First-principles data

With transition-state theory on r2SCAN+rVV10, we obtain for HfCl4 adsorbed on a full inhibitor layer of (dimethylamino)trimethylsilane (bound by SiMe3(NMe2) → SiC3H9* + C2H6N*; 0.7 per nm²) on dehydrated surface of amorphous SiO2 bearing strained, exposed Si centers and 1.4 free OH groups per square nanometer (cell footprint 1.45 nm², gas pressure set to 10 Pa) (remark: not checked against measurements; one patch of a glass that a learned potential made; the slab has a lower form; with estimated vibrations) a log10 θ_mol,eq (fractional, non-reactive) at 250 °C of -5.3.

Calculations on the reaction C4H12NSi* → CH3* + C3H9NSi* at a full inhibitor layer of bis(dimethylamino)dimethylsilane (bound by SiMe2(NMe2)2 → SiC4H12N* + C2H6N*; 1.3 per nm²) on bare cubic TaN(100), distorted (1.54 nm² cell) with transition-state theory on r2SCAN+rVV10 (remark: this method missed its lab check on layers' densities and losses; a structure isn't fully relaxed; its electronic state is in doubt; the ideal slab's distortion is peculiar to this cell; with estimated vibrations) yield an Arrhenius activation energy of the forward reaction at 250 °C of 1.52 eV, a forward log10 A (A in s⁻¹, 250 °C) of 12.8, a lg(k_forward/s⁻¹) at 250 °C of -1.8 and a log₁₀ of the forward reaction rate per surface site (s⁻¹) at 250 °C, back reaction ignored of -1.8.